Simulation summary

crystal  symmetry  method  remark  excess enthalpy over a mechanical mixture of Pmm2 Pb<sub>4</sub>SSe<sub>2</sub>Te and Pmm2 Sn<sub>4</sub>SSe<sub>2</sub>Te [meV/atom]
Pb<sub>2</sub>Sn<sub>2</sub>SSe<sub>2</sub>Te  Pmm2  DFT-HSE06  doubtful: the cell and its end members may not have kept one structure  2.797